Computed values

Within rev-vdW-DF2, cyclo[C(CH2CH3)(SiCl3)CHCHCHCH] on the Ni termination of δ-Ni2Si(100) (cell axes b < a < c) is found to have a shortest bond from adsorbate C to surface Ni of 2.08 Å, a longest C-C bond length within the adsorbate of 1.53 Å, a C-Si bond length within the adsorbate of 1.94 Å and a Si-Cl bond length within the adsorbate of 2.06 Å.